{"compound": "a free-standing (100) film of 6 cation layers cut from polar orthorhombic (Pca21) HfO2", "system": "polar axis c, with 2 HCl taken up on each face per 25 Å² cell", "method": "one-shot HSE06 on r2SCAN+rVV10 orbitals and geometries", "remark": "not checked against measurements; sensitive to the arrangement of H; the k-mesh can miss a band edge", "χ (bulk CBM, two-surface average) [eV]": 3.32}